gaseous AcOnBu, name: butyl acetate
functional: G0W0@ωB97X-D3(BJ)//ωB97X-D3(BJ)
remark: not checked against measurements
negative of the energy of occupied level 18 relative to vacuum, counted from the highest, degenerate levels grouped: 21.3 eV
negative of the energy of occupied level 19 relative to vacuum, counted from the highest, degenerate levels grouped: 23.5 eV
negative of the energy of occupied level 20 relative to vacuum, counted from the highest, degenerate levels grouped: 24.5 eV
negative of the energy of occupied level 21 relative to vacuum, counted from the highest, degenerate levels grouped: 25.7 eV
negative of the energy of occupied level 22 relative to vacuum, counted from the highest, degenerate levels grouped: 31.2 eV
negative of the energy of occupied level 23 relative to vacuum, counted from the highest, degenerate levels grouped: 33.7 eV

vacant O site near the interface of SiO₂ on the (110) surface of Si₀.₇₅Ge₀.₂₅ strained to Si, distance to interface 1 = 0.3 Å, in a-SiO₂, Si coordination number 2
functional: r²SCAN
remark: one site in one model; shallow levels aren't counted
charge state stable throughout the band gap of Si₀.₇₅Ge₀.₂₅: 0.00 e